At the DFT (LDA) level, the (100) surface of Mo₄W₂TaTi₂ (#12) (film thickness 6.4 Å) shows a density of states within about 0.2 eV of the Fermi level of 1.042 states/eV per atom.